Simulation summary

According to PBEsol+D3, cubic double perovskite Ba2BiSbO6 has an electron effective mass of 0.29 m0. According to rev-vdW-DF2, ordered K0.5Li0.5TaO3 [#146] (under biaxial strain of -2.4% in the (0001) plane) has an electron effective mass of 1.13 m0. At the r2SCAN level, rock-salt lithium fluoride (at 20 GPa) shows an electron effective mass of 1.07 m0. At the PBEsol level, HgB2ZrO6 [#148] shows an electron effective mass of 0.80 m0. At the GLLB-SC level, HfCl4 [P2/c] (-1% uniaxial strain along [001]) shows an electron effective mass of 2.44 m0. According to TPSS, ordered Hf0.4Zr0.6O2 [#166] (under biaxial strain of +3% in the (0001) plane) has an electron effective mass of 0.91 m0. At the WC level, rock-salt lithium chloride (under biaxial strain of -1% in the (001) plane) shows an electron effective mass of 0.46 m0. According to PBE, ordered Cd0.75Zn0.25S [#6] has an electron effective mass of 0.14 m0. At the PW91 level, YScAl2N4 (yttrium scandium aluminum nitride) [#25] shows an electron effective mass of 0.37 m0. At the mBJ level, Ca2SnTiO6 (calcium tin titanium oxide) [#123] shows an electron effective mass of 0.88 m0. According to PBEsol, ScInGa2O6 [Cm] (+3% biaxial strain in the (001) plane) has an electron effective mass of 0.29 m0. According to PBEsol, K2TaSbO6 [Fm-3m] has an electron effective mass of 0.36 m0. According to LDA, monoclinic NiP2 [C2/c] (+1.6% biaxial strain in the (100) plane, other dimensions held) (remark: doubtful: the k-points may have missed a band edge, or a crossing of bands) has an electron effective mass of 0.86 m0. According to r2SCAN, rutile SnO2 [P42/mnm] (at 8 GPa) has an electron effective mass of 0.22 m0. When SnO2 (P42/mnm) at ambient pressure is measured, the electron mass is 0.3 m_e (density-of-states). According to r2SCAN, Pb7S6Se [#12] (remark: doubtful) has an electron effective mass of 0.17 m0. According to revPBE, Na6O2BrI [P4/mmm] has an electron effective mass of 0.31 m0. At the optB88-vdW level, YTaBr7Cl [#1] (under biaxial strain of -2.4% in the (100) plane) (remark: doubtful) shows an electron effective mass of 1.95 m0. According to r2SCAN, YScAlN3 (yttrium scandium aluminum nitride) [#44] (remark: doubtful) has an electron effective mass of 0.33 m0. At the PBE level, ordered InGa0.5Al0.5O3 [#8] (+1.6% uniaxial deformation along [010]) shows an electron effective mass of 0.22 m0. According to PBE, ordered Ga0.5Al0.5Sb [#8] (+1.2% uniaxial deformation along [100]) (remark: doubtful) has an electron effective mass of 0.05 m0. According to LDA, PbO (lead(II) oxide) [#64] has an electron effective mass of 0.25 m0. According to LDA, 3R-MoSSe [R3m] has an electron effective mass of 0.57 m0. At the LDA level, Sn2Ge2SeTe3 [Pm] (remark: doubtful: the gap is so narrow that the bands may be inverted) shows an electron effective mass of 0.18 m0. At the PBE level, ordered In0.5Al0.5P [#115] shows an electron effective mass of 0.16 m0. At the LDA level, ZrCl4 (zirconium tetrachloride) [#13] (-1.5% uniaxial deformation along [010]) (remark: doubtful) shows an electron effective mass of 3.17 m0. At the LAK level, Al2B3N3P2 [#8] (at 15 GPa) (remark: doubtful) shows an electron effective mass of 0.61 m0. At the PBEsol level, BAl3N4 [#8] shows an electron effective mass of 0.46 m0. According to PBEsol, MgZnSnO4 (magnesium zinc tin oxide) [#74] has an electron effective mass of 0.22 m0. According to revTPSS, InF3 [R-3c] has an electron effective mass of 0.49 m0. At the GLLB-SC level, ordered Mg0.5Cd0.5Te [#160] (under biaxial strain of -3% in the (0001) plane) shows an electron effective mass of 0.15 m0. According to LDA, h-boron nitride [#194] has an electron effective mass of 0.50 m0. According to PBE, BaPbTiSnO6 [#131] has an electron effective mass of 0.76 m0.